Calculated properties

According to DFT (PBEsol), a (0 0 1)-oriented tetragonal SrPd4Si2 surface (No. 136) (7.5 Å thin film) has a work function of 3.73 eV.

At the SOGGA level, a (11-20)-oriented rhombohedral IrCo2Pt surface (No. 166) (5.3 Å thin film) shows a work function of 4.89 eV.

At the HSE06 hybrid DFT level, a two-dimensional crystal of W2N3 shows a work function of 7.38 eV.

At the HSE06 hybrid DFT level, a (1 0 0)-oriented tetragonal La2Ir2Pt2P3 surface (No. 119) (4.1 Å thin film) shows a work function of 4.15 eV.

At the DFT (PBEsol) level, a (1 0 0)-oriented tetragonal LaPtGa3 surface (No. 107) (6.5 Å thin film) shows a work function of 4.06 eV.

According to DFT (PBEsol), a (0 0 1)-oriented orthorhombic MgSc3In surface (No. 63) (4.6 Å thin film) has a work function of 3.52 eV.

At the MS-B86bl level, a (0 1 0)-oriented orthorhombic Au4Al surface (No. 65) (9.7 Å thin film) (remark: doubtful) shows a work function of 4.91 eV.

According to DFT-LDA, a (1 0 0)-oriented tetragonal Mn2Ga5 surface (No. 127) (4.3 Å thin film) has a work function of 4.39 eV.

At the DFT (PBEsol) level, a (110) thin film of MgScRhPd (roughly 11 Å in thickness, outermost Mg sites occupied by Cd) shows a work function of 4.16 eV.

At the r2SCAN+SOC level, the (110) surface of ScAuAgGa (F-43m) (9.2 Å film) shows a work function of 4.01 eV.

According to PBEsol+D3(BJ), the (0001) surface of Mg4Zn3 (P63/m) (9.2 Å film) has a work function of 3.89 eV.

According to HSE06 hybrid DFT, a (1 1 0)-oriented tetragonal TiTaMoAl surface (No. 99) (4.6 Å thin film) has a work function of 4.97 eV.

At the DFT (PBEsol) level, a (0 1 0)-oriented orthorhombic In5Ge surface (No. 65) (8.2 Å thin film) shows a work function of 3.96 eV.

According to r2SCAN meta-GGA, a (0 1 0)-oriented monoclinic Zr3Ni2Si4 surface (No. 12) (7.8 Å thin film) has a work function of 4.35 eV.

According to DFT (PBEsol), the (10-10) surface of La6IrSn2 (P-62m) (22.0 Å film) has a work function of 2.67 eV.

According to BLYP, a (1 0 0)-oriented tetragonal SrPtAuSn2 surface (No. 129) (7.0 Å thin film) (remark: doubtful: the cell's symmetry or starting geometry may have kept it from a lower structure) has a work function of 3.20 eV.

According to HSE06 hybrid DFT, a (1 0 0)-oriented tetragonal Fe8Si surface (No. 139) (10.9 Å thin film) (remark: doubtful) has a work function of 3.67 eV.

At the DFT (PBEsol) level, a (1 0 0)-oriented tetragonal YbCuAs2 surface (No. 129) (3.9 Å thin film) shows a work function of 4.39 eV.

At the HSE12s level, a (1 0 0)-oriented tetragonal Mg4CuZn surface (No. 97) (9.8 Å thin film) shows a work function of 3.58 eV.

According to r2SCAN meta-GGA, a (1 0 0)-oriented tetragonal ScCoC2 surface (No. 129) (11.6 Å thin film) has a work function of 3.90 eV.

At the vdW-DF level, a (1 1 0)-oriented tetragonal LuFeNO surface (No. 123) (9.2 Å thin film) shows a work function of 2.92 eV.

At the rev-vdW-DF2 level, the (100) surface of HfNb4N5 (I4/m) (14.1 Å film) shows a work function of 3.57 eV.

According to SG4, the (10-10) surface of Cu5In (P-62m) (4.0 Å film) has a work function of 4.24 eV.

At the DFT (PBEsol) level, a (0 0 1)-oriented orthorhombic Y2GeAs surface (No. 63) (7.9 Å thin film) shows a work function of 3.44 eV.

According to HSE06 hybrid DFT, a (0 0 1)-oriented orthorhombic VNi3 surface (No. 59) (8.7 Å thin film) has a work function of 4.88 eV.

At the DFT (PBEsol) level, a (0 0 1)-oriented monoclinic TaMo2Si6 surface (No. 12) (9.0 Å thin film) shows a work function of 4.20 eV.

At the vdW-DF-cx level, the (001) surface of Mn2Fe (C2/c) (7.8 Å film) shows a work function of 4.86 eV.

According to HSE06 hybrid DFT, a (1 0 0)-oriented tetragonal Co3Pt surface (No. 139) (3.6 Å thin film) (remark: doubtful: the cells may be in different spin or electronic states, so their differences needn't come from the stated change) has a work function of 4.58 eV.

According to DFT-LDA, a (1 1 0)-oriented monoclinic BaCu4P2 surface (No. 12) (11.4 Å thin film) has a work function of 4.51 eV.

At the DFT (PBEsol) level, a (1 1 0)-oriented tetragonal Ag2Cu7 surface (No. 139) (5.8 Å thin film) shows a work function of 4.70 eV.

According to vdW-DF3-opt1, a two-dimensional crystal of rhombohedral Na2TcI6 (No. 148) (1 monolayer) has a work function of 5.78 eV.

At the r2SCAN+D3(BJ)-ATM+SOC level, a (1 0 0)-oriented tetragonal Y2Sb surface (No. 139) (8.7 Å thin film) shows a work function of 3.21 eV.